formula	space group	functional	ACFDT-RPA exfoliation energy E_exf [meV/Å^2]
NaSnP	R3m	the RPA on parting layers (on PBEsol's orbitals, with r2SCAN+rVV10's spacing and relaxation)	74.2